Crystal	Space group	Theory	Mean Bader basin volume (K) [Å³]	Mean Bader basin volume (Au) [Å³]	Mean Bader basin volume (Pu) [Å³]	Mean Bader basin volume (S) [Å³]
KAuPuS3	Cmcm	r2SCAN+rVV10	20.8	23.0	18.5	28.0